DFT results

DFT-PBEsol predicts that LuGa3C3 (Cc) has a mean electron effective mass of 0.53 electron masses.
r2SCAN+rVV10 gives CdK2SiTe4 (Fmm2, no. 42) (biaxially strained by +0.75% in the (010) plane) a mean electron effective mass of 0.55 electron masses.
DFT (r2SCAN) predicts that Cd4SSe2Te (P-4m2, no. 115) (uniaxial strain ε = +1% along [001]) has a mean electron effective mass of 0.10 electron masses.
Experiment gives Ar (solid, Fm-3m) at ambient pressure an electron mass of 0.5 m_e (from Wannier series of Xe impurity, impurity exciton spectra). mTASK gives Ar (Fm-3m, no. 225) (under 4 GPa) a mean electron effective mass of 0.52 electron masses.
hybrid DFT (HSE06) predicts that sodium indium arsenide (NaInAs) (C2/m, no. 12) has a mean electron effective mass of 0.12 electron masses.
DFT (r2SCAN) predicts that NaAlO2 (P63/mmc) (on the lattice of AgAlO2) has a mean electron effective mass of 0.41 electron masses.
DFT-PBEsol predicts that HKP (P1, no. 1) has a mean electron effective mass of 0.48 electron masses.
rVV10 predicts that ordered Zr0.5Ti0.5S3 (P-1, no. 2) has a mean electron effective mass of 0.95 electron masses.
DFT-PBEsol predicts that barium strontium lead oxide (Ba3Sr2PbO6) (C2, no. 5) has a mean electron effective mass of 0.66 electron masses.
DFT (LDA) predicts that C16H12N8Se2 (P-1, no. 2) (remark: doubtful) has a mean electron effective mass of 5.60 electron masses.
TM predicts that lanthanum indium sulfide (LaInS2) (R-3m, no. 166) (under 0.5 GPa) has a mean electron effective mass of 1.08 electron masses.
TASK predicts that CdZn3Se2Te2 (Pmm2) has a mean electron effective mass of 0.15 electron masses.
GLLB-SC gives calcium scandium silver sulfide (Ca2ScAgS4) (P2/m, no. 10) (+2.4% [100] uniaxial strain, lateral dimensions fixed) (remark: doubtful) a mean electron effective mass of 0.66 electron masses.
hybrid DFT (HSE06) gives yttrium vanadium oxide (YVO4) (I4_1/amd, no. 141) (biaxially strained by -1% in the (100) plane) a mean electron effective mass of 1.07 electron masses.
TASK gives ordered Hg0.25Zn0.75S (P3m1, no. 156) (biaxially strained by -2% in the (0001) plane) a mean electron effective mass of 0.25 electron masses.
DFT-PBEsol predicts that Cs2N3I (P4/mbm) has a mean electron effective mass of 0.62 electron masses.
DFT (LDA) predicts that tantalum nitride (Ta3N5) (Cmcm, no. 63) has a mean electron effective mass of 0.37 electron masses.
DFT (r2SCAN) gives Ag2GeS3 (Cmc2_1, no. 36) (under biaxial strain of +2.4% in the (100) plane, other dimensions fixed) a mean electron effective mass of 0.16 electron masses.
DFT-PBEsol predicts that chalcopyrite CuBSe2 (I-42d) (at 6 GPa) has a mean electron effective mass of 0.41 electron masses.
SCAN+rVV10 gives C9H11ClN2O (P-1, no. 2) (under 1.5 GPa) (remark: doubtful: the cell may not be fully relaxed) a mean electron effective mass of 4.74 electron masses.
DFT-PBEsol gives tin mercury zinc sulfide (SnHgZn2S4) (I-42m, no. 121) (biaxially strained by -2% in the (001) plane) (remark: doubtful) a mean electron effective mass of 0.35 electron masses.
DFT (LDA) gives YHI2 (P63/mmc) a mean electron effective mass of 0.69 electron masses.
hybrid DFT (HSE06) gives C6H12N2S4Sn (C2/c, no. 15) a mean electron effective mass of 2.15 electron masses.
DFT (r2SCAN) gives BaSrRhH5 (Imm2) (-1.2% uniaxial strain along [100]) a mean electron effective mass of 0.66 electron masses.